Computed values

[r2SCAN molecular dynamics] amorphous SiO₂ with 4.1 nm⁻² Si-CH₃, one impact of a neutral 15 eV Ar atom, perpendicular incidence, aimed 0.1 Å off the highest Si atom, path 1.28 Å from H (1.7 Å above the top) and 1.40 Å from C (0.8 Å above the top), substrate at 0 K (remark: one trajectory, not a mean; a learned potential made the glass): largest depth attained by Ar along the inward normal from the uppermost host atom (negative above it) = -1.09 angstrom, distance of closest approach between the projectile and any C atom = 2.21 angstrom, distance of closest approach between the projectile and any H atom = 1.93 angstrom, distance of closest approach between the projectile and any O atom = 1.97 angstrom, distance of closest approach between the projectile and any Si atom = 1.79 angstrom